Simulation summary

crystal & space group & theory & remark & bulk modulus B [GPa] \\
\hline
trigonal NiCu2Al & P3m1 & MACE-MPA-0 (machine-learned potential) & - & 135 \\
monoclinic ZrSnS4 & P2/m & PBE+D3(BJ) & - & 36 \\
monoclinic NiCu2Au & P2/m & PET-OMat-S (machine-learned potential) & - & 154 \\
WTiO4 & Imm2 & PET-OMat-S (machine-learned potential) & - & 114 \\
trigonal In9AlGa2N12 & P31m & PET-OMat-S (machine-learned potential) & - & 128 \\
tetragonal IrPtCu2Al8 & P422 & PBEsol & - & 134 \\
Al2TaNbO8 & Cm & PBEsol & - & 189 \\
monoclinic selenium disulphide (SeS2) & C2 & PBE+D3(BJ) & - & 18 \\
L10 PdAu & P4/mmm & PET-OMat-S (machine-learned potential) & - & 149 \\
MnNi4 & I4/mmm & PET-OMat-S (machine-learned potential) & - & 117 \\
Fe3Co2Ni & Cmmm & MEAM (force field) & doubtful: it relaxed to a cell whose proportions differ from the given one's by over 8% & 204 \\
monoclinic SnPbSi4C5Ge & Cm & PET-OMAD-S (machine-learned potential) & - & 142 \\